Computed values

At the DD-PBE0 on HSE06 geometries level, F on the O site (FO) in α-quartz GeO2 (charge 0, spin 1/2, about C1 symmetry, nucleus: O with 2 Ge at 1.74 to 1.78 Å, 1.78 Å from the atom with the most spin) (remark: this charge is never the stable one) shows an a_iso(¹⁷O) of -59.9 MHz, an A_dip(¹⁷O) (A∥ = A_iso + 2A_dip) of -19.7 MHz, a CQ(¹⁷O) of -7.05 MHz and an integrated spin magnetization in the atom's Voronoi volume of 0.112 electrons. At the PBEsol on HSE06 geometries level, C on the La site (CLa) in hexagonal La2O3 in P-3m1 (charge +3, spin 1, about C1 symmetry, nucleus: O with 1 C at 1.28 Å and 3 La at 2.67 to 3.18 Å, 3.13 Å from the atom with the most spin) (remark: a lower, rearranged state exists; not fully relaxed) shows an a_iso(¹⁷O) of -6.38 MHz, an A_dip(¹⁷O) (A∥ = A_iso + 2A_dip) of -6.78 MHz and an integrated spin magnetization in the atom's Voronoi volume of 0.094 electrons. According to DD-PBE0 on HSE06 geometries, interstitial H paired with F on the O site (H_i–F_O) in quartz (SiO2) in P3221 (charge +1, spin 1/2, about C1 symmetry, nucleus: O with 2 Si at 1.61 to 1.62 Å, 2.32 Å from the atom with the most spin) (remark: this charge is never the stable one) has an a_iso(¹⁷O) of -15.7 MHz, an A_dip(¹⁷O) (A∥ = A_iso + 2A_dip) of -4.37 MHz, a CQ(¹⁷O) of -5.42 MHz and an integrated spin magnetization in the atom's Voronoi volume of 0.022 electrons. According to r²SCAN on HSE06 geometries, F on O's site next to interstitial F in InGaZnO4 in P2/m (Ga and Zn ordered in rows, charge +2, spin 1, on the O site with 2 Ga and 2 Zn at a mean 1.99 Å, about C1 symmetry, nucleus: O with 1 Ga at 1.82 Å and 2 Zn at 2.10 to 2.13 Å, 5.79 Å from the atom with the most spin) (remark: the defect's images may have set the spin's place; in a test radical the isotropic part was over 25% off the all-electron value) has an a_iso(¹⁷O) of -35.4 MHz and an A_dip(¹⁷O) (A∥ = A_iso + 2A_dip) of -35.7 MHz. According to DD-PBE0 on HSE06 geometries, N on the O site paired with Al on the Hf site (NO–AlHf) in monoclinic HfO2 in P21/c (charge +1, spin 1/2, on the O site with 3 Hf at a mean 2.08 Å, about C1 symmetry, nucleus: O with 1 Al at 1.87 Å and 2 Hf at 2.07 to 2.10 Å, 2.47 Å from the atom with the most spin) (remark: this charge is never the stable one) has an a_iso(¹⁷O) of -19.9 MHz, an A_dip(¹⁷O) (A∥ = A_iso + 2A_dip) of -5.27 MHz, a CQ(¹⁷O) of -1.69 MHz and an integrated spin magnetization in the atom's Voronoi volume of 0.032 electrons. At the r²SCAN on HSE06 geometries level, La on Zr's site in HfZrO4 in Pc (polar orthorhombic phase, Hf and Zr in alternate (001) planes, charge +2, spin 3/2, about C1 symmetry, nucleus: O with 1 O at 2.09 Å, 2 Zr at 2.20 to 2.27 Å and 2 Hf at 2.21 to 2.32 Å, 6.37 Å from the atom with the most spin) (remark: a lower, rearranged state exists; the ground state is unsure; the defect's images may have set the spin's place; in a test radical the isotropic part was over 25% off the all-electron value) shows an a_iso(¹⁷O) of -27.7 MHz and an A_dip(¹⁷O) (A∥ = A_iso + 2A_dip) of -20.5 MHz. At the DD-PBE0 on HSE06 geometries level, interstitial O paired with interstitial N (O_i–N_i) in 4H-SiC (4H polytype, charge 0, spin 1/2, about Cs symmetry, nucleus: O with 1 C at 1.36 Å and 3 Si at 1.81 to 2.10 Å, part of the defect, 2.11 Å from the atom with the most spin) (remark: this charge is never the stable one) shows an a_iso(¹⁷O) of -5.33 MHz, an A_dip(¹⁷O) (A∥ = A_iso + 2A_dip) of -15.4 MHz, a CQ(¹⁷O) of -7.59 MHz and an integrated spin magnetization in the atom's Voronoi volume of 0.080 electrons. According to PBEsol on HSE06 geometries, an O monovacancy (VO) in monoclinic ZrO2 in P21/c (charge +1, spin 1/2, on the O site with 3 Zr at a mean 2.09 Å, about C1 symmetry, nucleus: O with 4 Zr at 2.13 to 2.31 Å, 6.09 Å from the atom with the most spin) has an a_iso(¹⁷O) of -13.8 MHz, an A_dip(¹⁷O) (A∥ = A_iso + 2A_dip) of -1.41 MHz, a CQ(¹⁷O) of -0.91 MHz and an integrated spin magnetization in the atom's Voronoi volume of 0.011 electrons. According to r²SCAN on HSE06 geometries, an O monovacancy paired with Ge on the Al site (VO–GeAl) in α-Al2O3 in R-3c (charge -2, spin 1/2, about C1 symmetry, nucleus: O with 3 Al at 1.76 to 1.83 Å, 2.64 Å from the atom with the most spin) (remark: in a test radical the isotropic part was over 25% off the all-electron value) has an a_iso(¹⁷O) of -58.4 MHz and an A_dip(¹⁷O) (A∥ = A_iso + 2A_dip) of -8.49 MHz. At the PBEsol on HSE06 geometries level, Au on Zn's site in wurtzite ZnO in P63mc (charge +2, spin 1/2, about Cs symmetry, nucleus: O with 3 Zn at 1.95 to 2.06 Å and 1 Au at 2.01 Å, 3.48 Å from the atom with the most spin, mean of 2 alike) shows an a_iso(¹⁷O) of -2.18 MHz, an A_dip(¹⁷O) (A∥ = A_iso + 2A_dip) of -7.49 MHz, a CQ(¹⁷O) of -5.27 MHz and an integrated spin magnetization in the atom's Voronoi volume of 0.042 electrons. At the r²SCAN on HSE06 geometries level, a Si monovacancy paired with an O monovacancy (VSi–VO) in zircon-type HfSiO4 (charge -1, spin 1/2, about C1 symmetry, nucleus: O with 1 Si at 1.62 Å and 2 Hf at 2.25 to 2.27 Å, 2.22 Å from the atom with the most spin) (remark: this charge is never the stable one; in a test radical the isotropic part was over 25% off the all-electron value) shows an a_iso(¹⁷O) of -81.0 MHz and an A_dip(¹⁷O) (A∥ = A_iso + 2A_dip) of -15.0 MHz. According to DD-PBE0 on HSE06 geometries, F on O's site next to a vacancy of Si in Si2N2O in Cmc21 (charge -2, spin 1/2, about C1 symmetry, nucleus: O with 2 Si at 1.61 to 1.63 Å, 2.78 Å from the atom with the most spin) has an a_iso(¹⁷O) of 3.39 MHz, an A_dip(¹⁷O) (A∥ = A_iso + 2A_dip) of 0.20 MHz, a CQ(¹⁷O) of -5.48 MHz and an integrated spin magnetization in the atom's Voronoi volume of -0.002 electrons. According to PBEsol on HSE06 geometries, Si on Ga's site next to interstitial O in β-Ga2O3 in C2/m (charge 0, spin 1/2, on the Ga site with 4 O at a mean 1.84 Å, about C1 symmetry, nucleus: O with 3 Ga at 1.81 to 1.94 Å, 4.43 Å from the atom with the most spin) (remark: this charge is never the stable one) has an a_iso(¹⁷O) of -14.4 MHz, an A_dip(¹⁷O) (A∥ = A_iso + 2A_dip) of -4.43 MHz, a CQ(¹⁷O) of 6.30 MHz and an integrated spin magnetization in the atom's Voronoi volume of 0.027 electrons. At the HSE06 hybrid DFT level, a Ti monovacancy paired with an O monovacancy (VTi–VO) in anatase TiO2 (charge -1, spin 1/2, about Cs symmetry, nucleus: O with 3 Ti at 1.93 to 2.00 Å, 2.66 Å from the atom with the most spin, mean of 2 alike) (remark: this charge is never the stable one) shows an a_iso(¹⁷O) of -10.7 MHz, an A_dip(¹⁷O) (A∥ = A_iso + 2A_dip) of -7.12 MHz, a CQ(¹⁷O) of -1.22 MHz, a quadrupole asymmetry parameter of 0.34, an integrated spin magnetization in the atom's Voronoi volume of 0.040 electrons and an integrated s spin density inside the atomic PAW sphere of 0.002 electrons.